First-principles data

## InScO3 (11-20) surface (P63cm, no. 185)
r²SCAN results
surface energy: 0.92 J/m²

## Pd5GeSb (112) surface (P4/mmm, no. 123)
r²SCAN results
surface energy: 1.18 J/m²

## CdPd3H (100) surface (Pm-3m, no. 221)
r²SCAN results
surface energy: 1.31 J/m²

## AlZnTi2 (110) surface (P4/mmm, no. 123)
r²SCAN results
surface energy: 1.75 J/m²